Simulation summary

Calculations on a Ge_Sn center in La4 Sb2 Sn1 (I-42d) (1 in 4) with DFT (r2SCAN) yield a lattice parameter along the a axis of 9.710 Å, a length of lattice vector c of 9.766 Å, an avg. dopant–NN distance (8 neighbors) of 3.287 Å and a change in average atomic volume of -1.087 %.

With rVV10, we obtain for SiGe3S4 (Cm) a N(E) within ~0.4 eV of EF of 0.082 states/eV per atom and a ΔH_mix relative to SiS (Cmc21) and GeS (Cmc21) of 5.087 meV per atom.